1. PdCa3O4 in C2/m: r2SCAN meta-GGA magnetic moment per atom 0.00 μB/atom
2. TiBCl in P-3m1: r2SCAN+rVV10, from the optical spectrum plasma frequency ωp of the free electrons 2.85 eV
3. BeCuF4 in P2_1/c: PBEsol+U, of the electrons alone, at long wavelengths birefringence Δn 0.050, refr. index 1.500
4. Rb3V3O12B2 in P31m: r2SCAN meta-GGA magnetic moment per atom 0.00 μB/atom
5. ScRbO2 in P6_3/mmc: r2SCAN+rVV10 magnetic moment per atom 0.00 μB/atom
6. TlF in F-43m: r2SCAN+rVV10 (remark: without LO-TO splitting) highest Γ-point phonon frequency 165 cm^-1
7. Mg3Ga2Si3N8 in P-4: HSE06 hybrid DFT calculated minimum direct band gap 4.75 eV
8. KBe2(CO3)2F in R3: r2SCAN meta-GGA ρ 2.41 g/cm^3, energy relative to the most stable decomposition products 65 meV/atom, cohesive energy (E_coh) 5.64 eV per atom
9. MoO3 in Pm: r2SCAN+rVV10 magnetic moment per atom 0.00 μB/atom
10. TcAs in Pnma: r2SCAN meta-GGA calculated Eg 0.00 eV
11. W3NaO9 in Cmmm: r2SCAN+rVV10, from the Fermi surface average unscreened plasma frequency 4.03 eV
12. CsHg5Cl11 in C2/m: G0W0@r2SCAN calculated Eg,dir − Eg (G0W0, no excitonic effects) 0.26 eV
13. YIO4 in Cmcm: HSE06 hybrid DFT calculated Eg 4.82 eV
14. GaZr2 in I4/mcm: GGA-PBEsol average linear CTE at 300 K from full quasi-harmonic PBEsol calculations 9.9 ppm/K, proportion of the expansion from γ > 0 modes offset by γ < 0 modes at 300 K in PBEsol 0.0 %
15. TiO2 in Fd-3m: r2SCAN meta-GGA ΔEf -3.13 eV per atom; vs measured: TiO2 (rutile, P42/mnm): formation enthalpy = -944 kJ/mol, or -3.261 eV/atom (298 K)
16. AuCa2N in Cmcm: r2SCAN meta-GGA ΔEf -0.92 eV per atom